derived from HSE06 and from an estimate of the branch point (r²SCAN+rVV10) gives orthorhombic In₂BrCl [Pmc2₁, #26] a shifted BPE referenced to the top of the valence band of 0.41 eV.

r²SCAN+rVV10 with HSE06 band edges predicts that P4/nmm LaOCl(001) on P-43m Cu3NbSe4(100) has a valence band offset Ev(LaOCl) − Ev(Cu₃NbSe₄) of -2.49 eV and a conduction band offset Ec(LaOCl) − Ec(Cu₃NbSe₄) of 0.962 eV.

r²SCAN with HSE06 band edges gives the MoSi₂/ZnS(001) interface (remark: this method failed a lab check: a barrier's change between two contacts on one III–V crystal; this method failed a lab check: a barrier's change between two nitrides or other such compounds on Si or Ge) an n-type Schottky barrier height of 1.41 eV and a p-type Schottky barrier height of 1.94 eV.

r²SCAN predicts that LuScO3 [P63cm] has a net magnetization of 0.0 μB per atom.

r²SCAN predicts that trigonal TaNiB [P3̄m1, #164] has a bulk elastic modulus of 209 GPa.

r²SCAN+rVV10 predicts that ScNbO₄(010) (P2/c) on an InGaZnO₄(112̄0) (R3m) substrate has an interface separation energy of 1.12 J m⁻², a shortest nearest-neighbor distance across the interface of 2.01 Å and a dipole potential step across the interface of 0.204 eV.

r²SCAN+rVV10 predicts that Ir(001)/Al₂O₃(100) (β-gallia type) has a vertical distance across the interface of 2.37 Å.

r²SCAN+rVV10 with HSE06 band edges predicts that P63mc BeO(11-20) on F-43m GaSb(110) has a valence band offset Ev(BeO) − Ev(GaSb) of -3.91 eV and a conduction band offset Ec(BeO) − Ec(GaSb) of 5.07 eV.

r²SCAN gives the Ti₂AlN/BeTe(110) interface an energy per unit interface area of -0.0878 J m⁻².

r²SCAN+rVV10 predicts that a two-layer CaPS₃ slab has an interlayer normal stiffness of 42.0 GPa/nm, an interlayer shear force constant per unit area of 9.42 GPa/nm and a z_min(upper-layer nuclei) − z_max(lower-layer nuclei) of 3.22 Å.

r²SCAN+rVV10 gives MoSe₂ monolayer on a Ti(112̄0) electrode (remark: the sheet didn't stay whole) a rigid work of separation of 3.62 J m⁻², an out-of-plane spacing between the 2D layer and the electrode of 1.96 Å, a work function Φ of the contact of 3.29 eV and a vacuum level shift on adding the 2D layer of 1.42 eV.

r²SCAN+rVV10 gives Ba₂NF(101̄4) (R3̄m) on a Sr₂ZnN₂(001) (I4/mmm) substrate an interface separation energy of 1.22 J m⁻², a shortest nearest-neighbor distance across the interface of 2.53 Å and a dipole potential step across the interface of 1.21 eV.

r²SCAN+rVV10 with HSE06 band edges gives BaF₂(111) (Fm3̄m) on top of InSe(0001) (R3m) a valence band offset Ev(BaF₂) − Ev(InSe) of -3.21 eV and a conduction band offset Ec(BaF₂) − Ec(InSe) of 4.50 eV.

HSE06 with r²SCAN's spin-orbit shift predicts that the MoTeS/PtSSe vdW heterojunction has a calculated band gap of PtSSe of 2.11 eV and a calculated band gap of MoTeS of 1.49 eV.

r²SCAN+rVV10 gives P42/mnm GeO2(110) on P-3m1 ZrS2(0001) an interface separation energy of 0.290 J m⁻², a shortest nearest-neighbor distance across the interface of 3.00 Å and a dipole potential step across the interface of 0.0502 eV.

an optimally tuned hybrid (PBE-based, with a spin-orbit correction) predicts that triclinic Li₇CuTe₂O₁₀ [P1̄, #2] has an excess of the minimum direct energy gap over Eg as predicted by the optimally tuned hybrid of 0.11 eV.

r²SCAN+rVV10 predicts that TaS₂(0001) (P6₃/mmc) on an InTe(100) (Fm3̄m) substrate, fit 3 has an interface separation energy of 0.556 J m⁻², a shortest nearest-neighbor distance across the interface of 2.83 Å and a V_CPD of 1.65 eV.

When InVO4 (phase not stated) is measured, the density is 4.61 g/cm³ (crystalline phase). r²SCAN gives monoclinic InVO₄ [C2/m, #12] a ρ_calc of 4.60 g cm⁻³, an energy relative to competing phases of 24 meV per atom and an E_coh per atom of 5.33 eV per atom.

r²SCAN+rVV10 gives rhombohedral Ba₄N₂Br [R3̄m, #166] a work of adhesion to Mg(0001) (r2SCAN+rVV10) of 1.09 J m⁻².

r²SCAN+rVV10 predicts that TiO₂(110) (P4₂/mnm) on a WSe₂(0001) (P6₃/mmc) substrate has an interface separation energy of 0.314 J m⁻², a shortest nearest-neighbor distance across the interface of 3.07 Å and a dipole potential step across the interface of 0.448 eV.

r²SCAN+rVV10 gives ScAl₃(111) (Pm3̄m) on a BaF₂(111) (Fm3̄m) substrate a shortest nearest-neighbor distance across the interface of 1.94 Å and a dipole potential step across the interface of 2.03 eV.

r²SCAN+rVV10 with HSE06 band edges predicts that Si₃Ge(112) (P4̄m2) [diamond structure (110)] contacted by HfC(100) (Fm3̄m) (remark: this method failed a lab check: a barrier's change between two metals on one substrate) has an n-type Schottky barrier height of 0.00309 eV and a p-type Schottky barrier height of 0.822 eV.

r²SCAN+rVV10 with HSE06 band edges gives F-43m CuCl(100) on I-42m Ag2ZnSnS4(001) a valence band offset Ev(CuCl) − Ev(Ag₂ZnSnS₄) of 0.558 eV and a conduction band offset Ec(CuCl) − Ec(Ag₂ZnSnS₄) of 1.60 eV.

r²SCAN gives the HfGe₂/Si(110) interface an energy per unit interface area of 0.609 J m⁻².